At the r2SCAN+rVV10 level, the ligand transfer Cl* + CF3COOH → CF3COO* + HCl, which hands CF3COO to a top Ni atom (originally bonded to 5 Cl) on (10-14)-oriented NiCl2 surface (1.44 nm^2 surface supercell) shows a O-Ni distance at the transition state (a bond that the reaction forms) of 2.01 Å, a H-Cl distance at the transition state (a bond that the reaction forms) of 1.32 Å, a H-O distance at the transition state (a bond that the reaction breaks) of 1.82 Å, a Cl-Ni distance at the transition state (a bond that the reaction breaks, shorter of two) of 2.57 Å, a Cl-Ni distance at the transition state (a bond that the reaction breaks, longer of two) of 2.71 Å and a lower bound on the transition state's imaginary frequency of 209 cm-1. According to DFT-r2SCAN, the complex formed by Sn at the Hf position and an O vacancy in monoclinic HfO2 (on O bonded to 3 Hf at 2.08 Å on average, magnetization 0 μB per cell at charge +2 and 1 μB per cell at charge +1, not the lowest-energy form at charge +1) (remark: one charge is never the lowest (negative U); this method missed its lab check) has a transition level above valence band (+2/+1) of 2.57 eV and a transition level below conduction band (+2/+1) of 2.02 eV.